Q: What does DD-PBE0 on HSE06 geometries give for Sn substituting for Si in alpha-quartz O<sub>2</sub>Si (charge -1, spin 1/2, about C1 symmetry, nucleus: O with 1 Si at 1.57 Å and 1 Sn at 1.99 Å, 1.99 Å from the atom with the most spin) (remark: a lower, rearranged state exists)?
A: The Fermi contact hyperfine coupling a<sub>iso</sub> of ¹⁷O is -40.4 MHz, the oxygen-17 anisotropic hyperfine constant b, defined by A∥ = a + 2b is -2.79 MHz, the eQV_zz/h at the ¹⁷O nucleus is -5.22 MHz and the N↑ − N↓ in the atom's Voronoi cell is 0.019 electrons.